Relaxed structures from a DFT study of Y on Ga's site at the threading screw (c-type) dislocation in GaN (P63mc)

They can include metastable forms and reference structures, such as a clean host or a free molecule. Learned potentials proposed many of the starting structures, and made any amorphous part.

The defect in the dipole's cell (Ga335N336Y, charge +2), relaxed in r2SCAN:
672
Lattice="17.5781 -19.2567 2.5678 20.6375 19.2567 -2.5087 0 0 10.3674" pbc="T T T"
N 15.377 13.301 -1.398
N 16.963 10.536 -1.344
N 23.311 10.564 -1.305
N 24.893 13.329 -1.293
N 20.137 10.552 -1.246
N 18.541 13.314 -1.188
N 21.718 13.324 -1.16
N 23.292 16.092 -0.989
Ga 13.751 8.687 -0.927
Ga 26.52 8.737 -0.883
N 20.114 16.082 -0.94
Ga 15.344 11.444 -0.808
Ga 15.347 5.944 -0.669
Ga 24.915 5.998 -0.676
Ga 16.941 8.7 -0.691
Ga 23.325 8.732 -0.669
Ga 24.923 11.48 -0.732
Ga 20.134 8.716 -0.603
Ga 18.534 11.456 -0.622
Ga 21.729 11.471 -0.599
Ga 16.936 14.199 -0.571
Ga 18.541 5.962 -0.518
Ga 21.731 5.978 -0.518
Ga 20.128 14.209 -0.457
Ga 23.321 14.221 -0.509
Ga 23.322 3.241 -0.353
N 4.255 3.238 -0.252
Ga 16.955 3.21 -0.338
Ga 20.143 3.223 -0.289
Ga 18.528 16.951 -0.227
Ga 21.711 16.962 -0.219
Ga 12.199 0.46 0.011
Ga 15.385 0.465 -0.019
Ga 18.567 0.468 -0.009
Ga 21.738 0.478 -0.004
N 7.5 3.225 0.051
N 32.859 3.279 0.061
N 9.266 0.387 0.226
Ga 2.644 2.287 0.235
Ga 29.962 -0.312 0.332
Ga 5.835 2.283 0.349
Ga 23.371 -2.277 0.363
Ga 34.496 2.296 0.422
Ga 13.823 -2.283 0.473
N 9.056 5.942 0.491
N 31.236 5.97 0.506
Ga 26.562 -2.292 0.6
N 29.595 3.201 0.702
N 10.621 8.692 0.682
N 29.657 8.735 0.745
Ga 24.965 -5.045 0.766
N 8.946 -3.145 0.771
Ga 31.342 2.375 0.79
N 10.745 3.208 0.796
N 7.428 -5.924 0.918
Ga 12.242 -5.019 0.904
Ga 10.633 -2.242 0.931
Ga 9.056 2.38 0.863
Ga 7.398 5.024 0.865
Ga 32.906 5.075 0.883
N 28.068 5.97 0.947
N 12.226 5.938 0.96
N 13.794 8.691 1.028
Ga 10.651 -7.763 1.144
N 31.356 -3.168 1.145
Ga 8.986 7.765 1.139
N 26.486 8.734 1.072
N 15.384 11.442 1.147
Ga 28.13 -5.071 1.159
N 24.897 11.497 1.223
N 5.813 -3.164 1.313
Ga 29.714 5.048 1.342
N 15.376 5.917 1.288
N 24.902 5.961 1.279
N 16.964 8.688 1.263
N 23.312 8.723 1.285
N 18.55 11.461 1.332
Ga 29.737 -7.816 1.434
Ga 9.062 -4.98 1.36
N 13.805 3.133 1.426
N 26.493 3.19 1.351
Ga 10.587 5.016 1.38
N 18.555 5.933 1.437
N 21.734 5.946 1.437
N 20.139 8.705 1.351
N 21.722 11.481 1.355
N 16.969 14.214 1.383
N 23.304 14.252 1.446
Ga 7.477 -7.764 1.499
N 34.513 -3.171 1.53
Ga 12.165 7.775 1.526
N 20.131 14.236 1.497
Ga 29.666 -2.42 1.618
N 16.976 3.163 1.619
N 23.335 3.181 1.605
Ga 28.117 7.821 1.555
Ga 13.755 10.522 1.637
Ga 31.326 -5.068 1.66
N 7.167 -0.372 1.657
N 20.157 3.178 1.667
Ga 26.522 10.575 1.717
N 18.539 16.992 1.728
N 21.709 17 1.735
Ga 5.875 -5.029 1.783
N 4.172 -0.393 1.805
Ga 28.118 2.343 1.846
Ga 26.525 5.084 1.818
Ga 15.348 7.775 1.83
Ga 24.928 7.823 1.848
Ga 15.361 13.247 1.837
Ga 7.398 -2.252 1.884
N 1.04 -0.413 1.86
N 36.109 -0.416 1.935
N 15.414 0.393 1.936
N 18.586 0.417 1.947
N 24.938 0.405 1.928
N 28.064 0.404 1.859
Ga 13.755 5.021 1.857
Ga 16.948 10.523 1.887
Ga 23.332 10.564 1.925
Ga 24.928 13.322 1.936
N 32.973 -0.396 1.959
N 12.252 0.287 1.966
N 21.762 0.423 1.953
Ga 12.232 2.216 2.043
Ga 18.544 7.789 1.99
Ga 21.737 7.806 1.996
Ga 20.139 10.544 1.984
Ga 18.544 13.277 2.042
Ga 16.951 5.038 2.087
Ga 23.335 5.063 2.078
Ga 21.733 13.302 2.069
Ga 4.252 -2.281 2.187
N 20.203 -2.329 2.246
Ga 32.918 -2.317 2.186
N 29.296 -0.191 2.235
N 2.627 2.349 2.191
Ga 20.144 5.051 2.153
Ga 23.324 16.057 2.239
N 15.419 -16.014 2.33
N 18.621 -16.021 2.258
N 17.014 -2.338 2.266
N 23.398 -2.334 2.32
Ga 8.809 0.342 2.302
Ga 15.381 2.285 2.306
Ga 24.925 2.31 2.268
N 5.811 2.378 2.299
Ga 20.131 16.038 2.288
N 13.835 -2.362 2.425
Ga 18.561 2.298 2.384
Ga 21.743 2.307 2.382
N 34.463 2.349 2.388
N 17.013 -13.283 2.511
N 20.218 -13.286 2.51
N 18.612 -5.073 2.473
N 21.807 -5.072 2.518
N 18.613 -10.548 2.604
N 17.013 -7.811 2.625
N 20.213 -7.812 2.607
N 15.417 -5.08 2.577
N 26.616 -2.37 2.572
Ga 2.618 0.461 2.594
Ga 5.725 0.472 2.582
N 13.813 -13.265 2.674
N 23.429 -13.296 2.684
N 21.817 -10.553 2.676
N 15.412 -10.542 2.688
N 23.411 -7.815 2.741
N 25 -5.075 2.72
Ga 13.845 -0.46 2.743
Ga 17 -0.455 2.687
Ga 20.167 -0.451 2.687
Ga 26.472 -0.471 2.724
Ga 23.331 -0.446 2.703
Ga 34.59 0.452 2.739
Ga 37.695 0.454 2.683
N 31.291 2.467 2.749
Ga 17.037 -16.969 2.817
N 13.813 -7.813 2.795
N 8.971 2.269 2.82
N 7.426 5.056 2.818
N 32.87 5.113 2.842
N 25.017 -10.564 2.904
N 12.203 -10.533 2.921
N 12.23 -5.09 2.856
N 10.678 -2.423 2.891
Ga 31.67 0.652 2.865
N 26.598 -7.82 3.018
Ga 18.606 -3.205 2.965
Ga 21.781 -3.204 2.997
Ga 4.212 3.21 2.975
Ga 15.437 -14.21 3.144
Ga 18.618 -14.219 3.065
Ga 21.799 -14.225 3.144
N 10.609 -7.768 3.1
N 28.19 -5.087 3.114
Ga 15.439 -3.21 3.058
Ga 10.719 -0.537 3.1
N 9.033 7.758 3.096
Ga 17.024 -11.464 3.242
Ga 20.205 -11.469 3.237
Ga 17.024 -5.96 3.196
Ga 20.199 -5.96 3.171
Ga 24.958 -3.204 3.161
Ga 15.434 -8.71 3.342
Ga 18.613 -8.714 3.252
Ga 21.791 -8.719 3.313
Ga 23.373 -5.965 3.295
N 9.008 -4.99 3.321
Ga 7.384 3.175 3.265
Ga 32.95 3.269 3.303
N 10.632 4.966 3.342
N 29.65 5.035 3.303
Ga 23.384 -11.479 3.394
Ga 13.842 -11.444 3.4
N 29.781 -7.811 3.39
Ga 13.851 -5.969 3.38
Ga 12.3 -3.239 3.358
Ga 24.967 -8.732 3.525
N 7.432 -7.752 3.457
N 12.208 7.745 3.484
N 28.074 7.799 3.511
Ga 12.24 -8.693 3.574
Ga 26.539 -5.987 3.588
N 31.396 -5.09 3.615
N 29.866 -2.461 3.555
N 13.79 10.52 3.593
Ga 10.655 -11.448 3.697
Ga 10.654 -5.927 3.725
N 5.841 -4.98 3.741
Ga 28.113 -3.285 3.704
Ga 8.983 5.915 3.717
Ga 31.307 5.974 3.729
N 26.487 10.567 3.673
N 7.427 -2.171 3.843
N 28.028 2.285 3.848
N 13.802 4.982 3.814
N 26.477 5.052 3.773
N 15.38 7.76 3.786
N 24.899 7.805 3.802
N 16.96 10.537 3.842
N 15.361 13.302 3.794
Ga 9.064 -8.683 3.905
Ga 28.146 -8.734 3.857
Ga 29.728 3.235 3.934
N 18.554 7.779 3.943
N 21.729 7.791 3.95
Ga 10.572 8.681 3.912
N 20.137 10.55 3.938
N 23.311 10.564 3.879
N 24.892 13.33 3.891
Ga 29.738 -5.993 4.022
Ga 9.079 -3.162 3.976
N 12.247 2.174 3.988
Ga 10.568 3.131 3.989
N 16.973 5.009 4.041
N 23.318 5.031 4.033
Ga 29.706 8.736 3.974
N 18.541 13.308 3.997
N 21.716 13.324 4.024
Ga 7.477 -5.924 4.145
N 32.975 -2.301 4.128
N 4.252 -2.234 4.143
N 20.147 5.024 4.107
Ga 29.837 -0.689 4.19
N 24.906 2.267 4.224
Ga 12.157 5.922 4.188
Ga 28.12 5.988 4.174
N 20.111 16.083 4.244
N 23.289 16.093 4.195
N 15.389 2.244 4.259
N 18.567 2.262 4.338
N 21.742 2.269 4.336
Ga 13.751 8.686 4.257
Ga 26.522 8.738 4.3
Ga 31.389 -3.34 4.406
Ga 15.338 11.445 4.379
Ga 5.897 -3.174 4.538
N 2.648 0.501 4.546
N 5.851 0.534 4.514
Ga 15.347 5.943 4.515
Ga 24.917 6.001 4.509
Ga 16.94 8.7 4.494
Ga 23.326 8.733 4.516
Ga 24.923 11.48 4.452
N 16.981 -0.492 4.642
N 20.166 -0.486 4.641
N 37.679 0.491 4.637
Ga 13.746 3.195 4.649
Ga 26.49 3.301 4.575
Ga 20.135 8.715 4.582
Ga 18.534 11.453 4.564
Ga 21.728 11.471 4.586
Ga 16.933 14.187 4.618
N 13.78 -0.509 4.699
N 23.331 -0.491 4.658
N 26.47 -0.51 4.685
N 31.346 0.374 4.7
N 34.511 0.487 4.679
Ga 18.542 5.961 4.666
Ga 21.734 5.976 4.666
Ga 20.125 14.209 4.727
Ga 23.32 14.222 4.675
N 17.018 -16.917 4.775
Ga 34.534 -3.256 4.756
Ga 16.956 3.21 4.846
Ga 23.328 3.239 4.831
N 18.597 -3.229 4.92
Ga 7.509 -0.404 4.897
Ga 27.847 0.704 4.941
N 4.253 3.239 4.932
Ga 20.146 3.223 4.895
N 18.61 -14.175 5.019
N 15.392 -3.232 5.014
N 21.795 -3.231 4.953
Ga 4.264 -0.451 5.04
Ga 18.522 16.952 4.96
Ga 21.707 16.963 4.965
N 15.414 -14.173 5.1
N 21.805 -14.17 5.097
N 20.206 -5.969 5.124
N 24.992 -3.237 5.12
Ga 32.965 -0.561 5.139
Ga 1.07 -0.464 5.092
N 10.466 -0.407 5.08
N 17.009 -11.439 5.195
N 20.209 -11.441 5.19
N 18.608 -8.704 5.204
N 17.003 -5.966 5.15
Ga 36.111 -0.481 5.18
Ga 12.199 0.46 5.195
Ga 15.385 0.465 5.165
Ga 18.567 0.469 5.175
Ga 21.738 0.478 5.181
Ga 24.878 0.496 5.156
N 7.5 3.227 5.236
N 23.41 -11.458 5.348
N 15.406 -8.698 5.296
N 21.81 -8.712 5.266
N 13.794 -5.96 5.336
N 23.406 -5.978 5.25
N 12.165 -3.204 5.321
N 32.838 3.233 5.258
N 13.812 -11.425 5.354
N 9.265 0.388 5.41
Ga 2.642 2.287 5.42
Ga 18.62 -16.047 5.488
N 12.199 -8.694 5.53
N 25.006 -8.737 5.481
N 26.591 -6.001 5.545
Ga 17.003 -2.284 5.496
Ga 20.184 -2.283 5.475
Ga 5.834 2.284 5.534
Ga 15.451 -16.045 5.559
N 28.159 -3.302 5.632
Ga 23.359 -2.282 5.55
Ga 34.491 2.264 5.621
Ga 17.029 -13.294 5.742
Ga 20.203 -13.297 5.74
N 10.611 -11.451 5.653
N 10.588 -5.931 5.684
Ga 18.606 -5.037 5.704
Ga 21.785 -5.041 5.749
Ga 13.823 -2.282 5.657
N 9.058 5.946 5.676
N 31.242 5.973 5.687
Ga 18.613 -10.543 5.836
N 28.194 -8.742 5.814
Ga 20.201 -7.793 5.838
Ga 15.424 -5.035 5.808
Ga 26.526 -2.318 5.801
Ga 13.863 -13.269 5.907
Ga 23.381 -13.31 5.912
Ga 21.794 -10.551 5.906
Ga 15.436 -10.532 5.921
N 9.019 -8.693 5.862
Ga 17.02 -7.787 5.857
Ga 24.958 -5.052 5.95
N 29.632 3.221 5.884
N 10.623 8.703 5.867
N 29.66 8.734 5.93
Ga 13.835 -7.782 6.026
Ga 23.382 -7.805 5.972
N 29.778 -5.977 5.98
N 8.945 -3.144 5.955
Ga 31.329 2.339 6.028
Ga 9.056 2.382 6.047
N 10.745 3.21 5.981
Ga 7.399 5.026 6.049
Ga 24.976 -10.573 6.134
Ga 12.246 -10.528 6.149
N 7.427 -5.922 6.101
Ga 12.242 -5.018 6.088
Ga 10.633 -2.241 6.115
Ga 32.898 5.056 6.082
N 12.227 5.943 6.144
N 28.073 5.969 6.13
N 29.227 -0.412 6.163
N 13.794 8.703 6.213
Ga 10.651 -7.76 6.327
Ga 26.552 -7.823 6.252
N 31.33 -3.181 6.329
Ga 8.989 7.771 6.323
N 26.487 8.733 6.255
N 15.374 11.475 6.333
Ga 28.109 -5.095 6.371
N 16.96 8.7 6.448
N 24.896 11.497 6.407
Ga 9.061 -4.979 6.544
N 5.812 -3.163 6.497
N 26.506 3.189 6.523
Ga 29.725 5.064 6.537
N 15.376 5.922 6.472
N 24.906 5.96 6.463
N 20.137 8.71 6.535
N 23.313 8.723 6.469
N 18.544 11.473 6.517
N 21.72 11.482 6.539
Ga 29.735 -7.818 6.618
Ga 29.589 -2.397 6.627
N 13.805 3.135 6.61
Ga 10.588 5.018 6.564
N 18.554 5.937 6.621
N 21.734 5.947 6.62
N 16.955 14.247 6.571
N 23.303 14.252 6.629
Ga 7.476 -7.762 6.683
N 34.522 -3.195 6.715
Ga 12.166 7.781 6.709
Ga 28.117 7.821 6.739
N 20.127 14.239 6.68
N 7.165 -0.371 6.841
N 16.977 3.165 6.802
N 23.342 3.182 6.787
Ga 13.753 10.538 6.822
Ga 31.305 -5.058 6.866
N 28.174 0.36 6.913
N 20.159 3.179 6.85
Ga 26.522 10.575 6.901
N 18.53 16.997 6.914
N 21.706 17 6.92
Ga 5.874 -5.028 6.967
N 1.026 -0.411 7.046
N 4.166 -0.392 6.989
Ga 28.161 2.366 7.02
Ga 13.755 5.024 7.041
Ga 26.529 5.082 7.01
Ga 15.347 7.781 7.014
Ga 24.928 7.822 7.033
Ga 15.339 13.295 7.017
Ga 7.397 -2.252 7.068
N 32.894 -0.435 7.062
N 36.07 -0.414 7.132
N 12.253 0.288 7.149
N 15.415 0.394 7.12
N 18.589 0.417 7.13
N 21.77 0.424 7.136
N 24.955 0.414 7.109
Ga 16.939 10.539 7.069
Ga 23.33 10.565 7.109
Ga 24.927 13.321 7.119
Ga 12.233 2.217 7.226
Ga 18.541 7.795 7.173
Ga 21.735 7.808 7.18
Ga 20.134 10.55 7.168
Ga 18.531 13.293 7.226
Ga 32.93 -2.328 7.346
Ga 16.951 5.04 7.27
Ga 20.143 5.053 7.337
Ga 23.336 5.063 7.262
Ga 21.729 13.304 7.252
N 18.616 -16.023 7.443
Ga 4.25 -2.28 7.371
N 20.205 -2.329 7.43
N 2.621 2.35 7.375
Ga 23.322 16.056 7.422
N 15.406 -16.026 7.515
N 17.015 -2.338 7.45
N 23.403 -2.33 7.507
Ga 8.808 0.343 7.486
Ga 15.382 2.286 7.489
Ga 24.937 2.317 7.456
N 5.809 2.378 7.482
Ga 20.124 16.04 7.471
N 13.836 -2.362 7.608
Ga 18.563 2.299 7.568
Ga 21.748 2.308 7.566
N 34.433 2.331 7.572
N 17.008 -13.288 7.696
N 20.217 -13.287 7.694
N 18.613 -5.073 7.658
N 21.809 -5.07 7.703
N 18.612 -10.55 7.788
N 17.013 -7.812 7.81
N 20.214 -7.811 7.791
N 15.418 -5.08 7.761
N 26.614 -2.354 7.751
Ga 2.61 0.461 7.777
Ga 5.722 0.473 7.765
N 13.805 -13.279 7.862
N 23.43 -13.293 7.869
N 21.818 -10.552 7.86
N 15.41 -10.547 7.874
N 23.414 -7.81 7.926
N 25.003 -5.063 7.904
Ga 13.845 -0.46 7.927
Ga 17.002 -0.455 7.871
Ga 26.499 -0.471 7.887
Ga 20.171 -0.45 7.871
Ga 23.341 -0.444 7.892
Y 30.854 0.074 7.945
Ga 34.464 0.424 7.887
Ga 37.667 0.453 7.864
Ga 17.032 -16.973 8.003
N 13.814 -7.814 7.979
N 12.231 -5.09 8.04
N 8.971 2.27 8.003
N 31.201 2.301 7.974
N 7.426 5.057 8.002
N 32.845 5.056 8.029
N 25.021 -10.555 8.089
N 12.205 -10.533 8.104
Ga 18.608 -3.205 8.149
N 10.678 -2.423 8.075
N 26.606 -7.793 8.207
Ga 15.44 -3.21 8.242
Ga 21.786 -3.202 8.182
Ga 4.209 3.21 8.159
Ga 15.433 -14.22 8.332
Ga 18.617 -14.22 8.25
Ga 21.8 -14.223 8.329
N 10.61 -7.769 8.284
N 28.202 -5.008 8.328
Ga 10.719 -0.536 8.283
N 9.034 7.76 8.28
Ga 17.022 -11.467 8.426
Ga 20.205 -11.469 8.421
Ga 18.613 -8.714 8.436
Ga 17.024 -5.961 8.381
Ga 20.201 -5.959 8.355
Ga 24.972 -3.194 8.354
Ga 7.383 3.175 8.448
Ga 15.433 -8.713 8.527
Ga 21.794 -8.717 8.497
Ga 23.379 -5.959 8.479
N 9.008 -4.99 8.505
Ga 12.301 -3.239 8.542
Ga 32.857 3.168 8.47
N 10.632 4.967 8.525
N 29.638 5.03 8.495
Ga 13.838 -11.453 8.587
Ga 23.387 -11.474 8.578
N 7.432 -7.753 8.64
N 29.784 -7.784 8.575
Ga 13.852 -5.97 8.564
N 29.848 -2.15 8.556
Ga 24.975 -8.719 8.709
N 12.208 7.747 8.667
N 28.071 7.798 8.695
Ga 12.242 -8.694 8.759
Ga 26.557 -5.947 8.774
N 31.373 -4.994 8.82
N 13.793 10.522 8.777
Ga 10.658 -11.447 8.883
Ga 10.655 -5.927 8.909
N 5.841 -4.98 8.925
Ga 28.228 -3.144 8.865
Ga 8.983 5.916 8.9
Ga 31.302 5.955 8.914
N 26.487 10.566 8.856
Ga 28.151 -8.719 9.04
N 7.427 -2.172 9.027
N 27.971 2.275 8.955
N 13.802 4.983 8.998
N 26.469 5.047 8.963
N 15.381 7.761 8.969
N 24.898 7.805 8.986
Ga 9.065 -8.683 9.09
Ga 29.685 3.212 9.106
N 18.554 7.779 9.126
N 21.727 7.793 9.133
Ga 10.573 8.683 9.094
Ga 29.737 -5.957 9.204
Ga 9.079 -3.162 9.159
N 12.247 2.174 9.171
Ga 10.568 3.131 9.172
N 16.972 5.01 9.224
N 23.313 5.033 9.216
Ga 29.705 8.73 9.156
Ga 7.477 -5.924 9.329
N 4.251 -2.234 9.327
N 32.943 -2.2 9.322
N 20.145 5.025 9.29
N 15.389 2.245 9.443
N 24.891 2.272 9.41
Ga 12.157 5.922 9.371
Ga 28.112 5.986 9.36
Ga 31.283 -3.172 9.528
N 18.565 2.262 9.522
N 21.736 2.27 9.519
Ga 5.896 -3.175 9.722
N 2.652 0.501 9.728
N 5.852 0.534 9.697
N 16.981 -0.492 9.826
N 20.165 -0.486 9.824
N 23.33 -0.486 9.844
N 37.693 0.497 9.817
Ga 13.746 3.195 9.833
Ga 26.492 3.277 9.753
Ga 34.497 -3.214 9.941
N 13.779 -0.51 9.882
N 26.456 -0.487 9.853
N 34.543 0.516 9.852
N 17.004 -16.917 9.958
Ga 27.978 0.581 9.963
N 18.599 -3.229 10.104
N 21.803 -3.229 10.137
Ga 7.51 -0.404 10.08
N 18.606 -14.176 10.203
N 15.392 -3.233 10.198
Ga 4.266 -0.451 10.223
N 31.435 0.627 10.184
N 15.405 -14.186 10.284
N 21.804 -14.17 10.281
N 17.003 -5.968 10.334
N 20.209 -5.969 10.308
N 25.016 -3.228 10.313
Ga 1.075 -0.463 10.273
Ga 36.124 -0.471 10.342
N 10.467 -0.407 10.264
Ga 24.889 0.5 10.333
N 17.006 -11.444 10.379
N 20.209 -11.441 10.373
N 18.608 -8.706 10.388
N 23.413 -5.973 10.434
Ga 32.996 -0.439 10.355
N 23.411 -11.455 10.531
N 13.804 -11.446 10.539
N 15.403 -8.705 10.48
N 21.812 -8.711 10.45
N 13.794 -5.962 10.52
N 12.166 -3.205 10.505
Ga 15.421 -16.062 10.74
Ga 18.61 -16.05 10.671
N 12.198 -8.7 10.715
N 25.011 -8.73 10.664
N 26.606 -5.981 10.729
Ga 17.004 -2.285 10.679
Ga 20.188 -2.283 10.657
N 10.61 -11.464 10.839
N 28.255 -3.224 10.832
Ga 17.019 -13.301 10.925
Ga 20.2 -13.298 10.923
N 10.589 -5.933 10.867
Ga 18.606 -5.038 10.888
Ga 21.789 -5.04 10.932
Ga 18.61 -10.546 11.019
N 9.02 -8.697 11.046
N 28.198 -8.737 10.996
Ga 17.018 -7.791 11.04
Ga 20.202 -7.794 11.021
Ga 15.424 -5.037 10.991
Ga 13.839 -13.301 11.086
Ga 23.381 -13.309 11.095
Ga 21.794 -10.551 11.09
Ga 15.428 -10.543 11.103
Ga 13.834 -7.786 11.21
Ga 23.384 -7.802 11.155
N 29.792 -5.973 11.159
Ga 24.978 -10.57 11.316
Ga 12.244 -10.536 11.332
Ga 26.558 -7.815 11.432
